First-principles data

Si0.5Ge0.5(100)-(2×1), with one H on each dimer atom, etch step (*Ge)2(*GeH)SiF + HF(g) → (*Ge)2SiF2 + *GeH2 (HF breaking the Si-Ge dimer bond), site with one Si atom initially bonded to one F (1.61 Å) and three Ge (2.38, 2.39, 2.45 Å), 1.22 nm² surface cell / transition-state theory on r2SCAN+rVV10 (remark: this method missed its lab check on barriers; one random arrangement of the alloy) / log10 of the rate of crossing the barrier in s⁻¹ (from the gas at 1 Torr, per free site, 25 °C) -13.3 / log10 of the rate of crossing the barrier in s⁻¹ (from the gas at 1 Torr, per free site, 250 °C) -6.2 / log10 of the rate of crossing the barrier in s⁻¹ (from the gas at 1 Torr, per free site, 600 °C) -2.3 / log10 of the rate constant of crossing the barrier in s⁻¹ (from the adsorbed state, 25 °C) -8.7 / log10 of the rate constant of crossing the barrier in s⁻¹ (from the adsorbed state, 250 °C) 0.3 / log10 of the rate constant of crossing the barrier in s⁻¹ (from the adsorbed state, 600 °C) 5.1
hydroxylated α-cristobalite SiO2(101) (4.9 OH/nm², single silanols), etch step (*O)3Si(OH) + HCOOH(g) → (*O)2Si(OCHO)(OH) + *OH (HCOOH breaking the Si-O back bond), simulation box with 1.63 nm² in-plane area / transition-state theory on r2SCAN+rVV10 (remark: this method missed its lab check on barriers) / log10 of the rate of crossing the barrier in s⁻¹ (from the gas at 1 Torr, per free site, 250 °C) -7.5 / log10 of the rate of crossing the barrier in s⁻¹ (from the gas at 1 Torr, per free site, 600 °C) -4.3 / log10 of the rate constant of crossing the barrier in s⁻¹ (from the adsorbed state, 25 °C) -14.8 / log10 of the rate constant of crossing the barrier in s⁻¹ (from the adsorbed state, 250 °C) -3.3 / log10 of the rate constant of crossing the barrier in s⁻¹ (from the adsorbed state, 600 °C) 2.8
Cl-passivated Si(110), reaction GeH4(g) + Cl* → GeH3* + HCl(g) (exchange with a surface group; the two bonds swap partners) at a surface Si atom, slab model with a 1.25 nm² lateral cell / transition-state theory on ωB97M-V//r2SCAN+rVV10 (remark: not checked against measurements; includes the strain of a crowded layer) / log10 of the rate of crossing the barrier in s⁻¹ (from the gas at 1 Torr, per free site, 400 °C) -24.0 / log10 of the rate of crossing the barrier in s⁻¹ (from the gas at 1 Torr, per free site, 600 °C) -17.9 / log10 of the rate of crossing the barrier in s⁻¹ (from the gas at 1 Torr, per free site, 800 °C) -14.0 / log10 of the rate of crossing the barrier in s⁻¹ (from the gas at 1 Torr, per free site, 1000 °C) -11.3
4H-SiC(000-1) with all other sites capped by H, reaction C2H2(g) → C2H2* (addition to dangling bonds; one C atom bonds to each site) at two neighbouring top atoms (bare C and bare C), slab model with a 0.98 nm² lateral cell / transition-state theory on HSE06-D3(BJ)//r2SCAN+rVV10 (remark: r2SCAN+rVV10 missed its lab check on barriers; a spin crossing wasn't calculated; its electronic state is in doubt) / log10 of the rate of crossing the barrier in s⁻¹ (from the gas at 1 Torr, per free site, 1100 °C) 4.0 / log10 of the rate of crossing the barrier in s⁻¹ (from the gas at 1 Torr, per free site, 1350 °C) 4.0 / log10 of the rate of crossing the barrier in s⁻¹ (from the gas at 1 Torr, per free site, 1600 °C) 4.1